La5CuAg4(215) surface (space group P4/mmm) by DFT-r2SCAN -> surface energy 0.88 J/m2